1. IrPdCuGa (space group F-43m, #216), 10 GPa: PBEsol density of states within about 0.2 eV of the Fermi level 0.337 states/eV per atom, mean Fermi velocity 5.810 10⁵ m/s
2. Sc₃Se₂S (space group Immm, #71): HSE06 density of states within about 0.2 eV of the Fermi level 0.383 states/eV per atom
3. K₂SnSTe₂ (space group P3m1, #156): optB88-vdW density of states within about 0.2 eV of the Fermi level 0.754 states/eV per atom
4. TaNbWAg₃ (space group Pm, #6): PBEsol density of states within about 0.2 eV of the Fermi level 0.801 states/eV per atom, Drude plasma energy (mean over directions) 6.153 eV, resistivity times mean free path, ρλ (mean over directions) 7.498 10⁻¹⁶ Ω m²
5. NiPd2Zn (space group Fm-3m): mBEEF density of states within about 0.2 eV of the Fermi level 0.810 states/eV per atom, mean Fermi velocity 2.422 10⁵ m/s, spin polarisation near the Fermi level -79.88 %, largest spin moment on one atom 0.890 μB
6. Rh₃Zn₂Sb (space group P-3m1, #164): OFR2 density of states within about 0.2 eV of the Fermi level 0.549 states/eV per atom
7. Ca2Ag3Au (space group R-3m), on the lattice of Ca2Pd3Au: HSE06 density of states within about 0.2 eV of the Fermi level 0.474 states/eV per atom
8. IrPt₂ (space group Immm, #71): r2SCAN+rVV10 density of states within about 0.2 eV of the Fermi level 1.545 states/eV per atom, mean Fermi velocity 3.898 10⁵ m/s